Formula, Case, Functional, Remark, Stable charge state at the VBM of 4H-SiC [e], Stable charge q for a Fermi energy at the 4H-SiC conduction-band edge [e]
N on C's site near the interface of nitrided SiO2 on the polar faces of 4H-SiC, "Si-face 4H-SiC(0001)/nitrided SiO2 interface 1, 1.4 Å on the 4H-SiC side", TASK, one site in one model; shallow levels aren't counted, 1, -1